First-principles data

the reaction CH3OH* → CH3* + OH* on Mo(110) precovered with 8.9 Cl per nm², 1.12 nm² cell by rev-vdW-DF2 (remark: the layer rearranges into a higher form than its reference, and a lower one may exist) -> transition-state C–O bond length for the bond being broken 2.15 angstrom, magnitude of the imaginary frequency at the transition state in the rigid-slab approximation 380 cm⁻¹, net Bader charge of the adsorbate at the transition state -0.34 e, ZPE correction to the forward barrier -0.11 eV
the reaction CH3CCHC(CH3)O* → CH3CCHCCH3* + O* on Co/Si-terminated CoSi2(110) by rev-vdW-DF2 -> transition-state C–O bond length for the bond being broken 1.80 angstrom, magnitude of the imaginary frequency at the transition state in the rigid-slab approximation 320 cm⁻¹, net Bader charge of the adsorbate at the transition state -2.69 e, ZPE correction to the forward barrier -0.10 eV